First-principles data

According to PBEsol on HSE06 geometries, Pt replacing Ti (PtTi) in rutile (TiO2) (charge +2, spin 1, about C1 symmetry, nucleus: Pt with 6 O at 1.91 to 1.97 Å, part of the defect, 1.91 Å from the atom with the most spin) (remark: transition-metal guests' couplings missed their lab check; the orbital term is left out, and may be large) has a ¹⁹⁵Pt dipolar hyperfine constant A_dip (A∥ = A_iso + 2A_dip) of 67.3 MHz.
At the LDA on r2SCAN+rVV10 geometries level, a vacuum-separated Hf0.5Zr0.5O2 (100) slab containing 6 cation planes and constructed from the nonpolar orthorhombic structure (space group Pbcn) (cations ordered in alternating Hf and Zr planes, 1 H2O added to each face of the 30 Å² surface cell, Miller indices for a 4.9 × 5.7 × 5.2 Å cell) (remark: the same calculation in r2SCAN+rVV10 missed its lab check; the bare film is only metastable) shows a reaction energy per H2O taken up by the bare film (negative if exothermic) of -2.225 eV.
According to TASK, In on P's site near the interface of pseudomorphic In0.5Ga0.5As on InP(001) (2.1 Å into the InP from interface 1, at a site bonded to 4 In) (remark: one site in one model; shallow levels aren't counted) has a charge state with minimum formation energy at the In0.5Ga0.5As VBM of 1 e and a q (EF at In0.5Ga0.5As CBM) of -1 e.
At the RPBE level, V_O near an interface of the Al-doped HfO2/SiO2/Si(001) stack (0.8 Å into the amorphous SiO2 from interface 2, the first interface of SiO2 with HfO2, total charge 0, reaction: Si-Si + a free H atom → Si• + H-Si, or a bridge of H) (remark: one path at one site in one model; may include a change elsewhere in the stack; the start is hardly a minimum; not checked against measurements) shows a ΔE‡ (forward) of 0.06 eV and a reaction energy of -0.73 eV.
At the PBEsol on HSE06 geometries level, Zr replacing Al next to Zr replacing Al (ZrAl–ZrAl) in AlN (charge -1, spin 1/2, about Cs symmetry, nucleus: Al with 4 N at 1.80 to 1.92 Å, 3.2 Å from the atom with the most spin, mean of 2 alike) shows an aluminum-27 nuclear quadrupole coupling eQV_zz/h of -4.63 MHz and an integrated spin magnetization in the atom's Voronoi volume of 0.009 electrons.
According to LAK on r2SCAN geometries, an O atom (bonded to 1 In and 3 Zn; 2.61 Å from the defect) at an O vacancy holding one H (charge -1; as H on metal; the missing O was bonded to 3 In; nearest metals In at 1.9 Å, In at 2.0 Å, In at 3.4 Å, In at 3.5 Å and Zn at 3.5 Å) in a-In-Zn-O (cation ratio In:Zn = 5:1) (remark: such values missed their lab check; a learned potential made the glass; it may ionize in a larger cell; metals trap two of the electrons, and in HSE06 such forms are almost never as stable as charge +1) has a ¹⁷O quadrupole coupling C_Q (eQV_zz/h) of -2.48 MHz.
At the harmonic transition-state theory on r2SCAN+rVV10//rev-vdW-DF2 level, the reaction Al(N(CH3)2)(dmap)* → Al(dmap)* + N(CH3)2* on Al-terminated Ni2Al3(10-11) (dmap: 1-dimethylamino-2-propoxide) (remark: the same calculation in rev-vdW-DF2 missed its lab check on barriers) shows a log10 k_fwd (s⁻¹) at 200 °C of 0.9, a log10 k_fwd (s⁻¹) at 300 °C of 3.1, a log10 k_fwd (s⁻¹) at 400 °C of 4.7 and a base-10 logarithm of the per-site reverse rate constant in s⁻¹ at 300 °C and unit coverages of 3.4.
At the HSE06 on r2SCAN geometries level, the O atom (of those within 4 Å) whose 1s level changes most at an O vacancy (charge 0) in amorphous 1:1:4 indium-gallium-zinc oxide (remark: such values missed their lab check; a learned potential made the glass; some sites may ionize in a larger cell; some sites include a lasting rearrangement of the glass) shows a site-averaged magnitude of C_Q for ¹⁷O (25 sites) of 2.99 MHz, a minimum magnitude of the ¹⁷O quadrupolar coupling constant C_Q over 25 sites of 1.04 MHz, a maximum absolute nuclear quadrupole coupling constant C_Q of oxygen-17 among 25 sites of 5.67 MHz, a SD (1σ) of abs(C_Q) for ¹⁷O over 25 sites of 1.23 MHz, a mean absolute nuclear quadrupole coupling constant C_Q of oxygen-17 across the 5 sites bonded to 1 gallium and 3 zinc neighbours of 2.36 MHz and a mean absolute nuclear quadrupole coupling constant C_Q of oxygen-17 across the 3 sites bonded to 2 indium and 2 zinc neighbours of 2.66 MHz.